Simulation summary

## reaction ZrI<sub>4</sub>(a) + H(a) → ZrI<sub>3</sub>(a) + HI(a) on Al-terminated (110) D0₂₃-ZrAl<sub>3</sub>
r2SCAN+rVV10//rev-vdW-DF2 results
remark: the same calculation in rev-vdW-DF2 missed its lab check; the saddle is only one stage's, and another may be higher; DFT didn't follow the whole path
E<sub>a</sub> relative to separately adsorbed reactants: 2.36 eV

## amorphous oxide with a metal composition of In:Ga:Zn = 1:1:2, H atom (of a hydroxyl; nearest O at 0.989 and 1.80 Å; its O has Zn at 2.10 Å (which has 4 O), Zn at 2.13 Å (4 O), In at 2.19 Å (5 O)) at interstitial H (charge -1; as a hydroxyl; nearest metals Zn at 2.5 Å, Zn at 2.6 Å, Ga at 2.7 Å, In at 2.9 Å and Zn at 3.0 Å)
r2SCAN results
remark: such values missed their lab check, which had only other elements; a learned potential made the glass; metals trap two of the electrons, and in HSE06 such forms are almost never as stable as charge +1; includes a lasting rearrangement of the glass
²H C_Q: 0.225 MHz
electric-field-gradient (EFG) asymmetry η: 0.02